crystal	symmetry	system	functional	remark	isotropic ¹⁷⁷Hf hyperfine coupling a [MHz]	axial ¹⁷⁷Hf hyperfine coupling b (A∥ = a + 2b) [MHz]
monoclinic hafnium oxide	P2<sub>1</sub>/c	H–N complex (H<sub>i</sub>–N<sub>O</sub>), charge -1, spin 1/2, on the O site with 3 Hf at a mean 2.08 Å, about C1 symmetry, nucleus: Hf with 6 O at 2.11 to 2.25 Å, 1 N at 2.15 Å and 1 H at 2.39 Å, with the most spin	DD-PBE0 on HSE06 geometries	hardly checked against measurements for such a metal; this charge is never the stable one; the orbital term is left out, and may be large; the isotropic part lacks core polarization	-20.7	6.29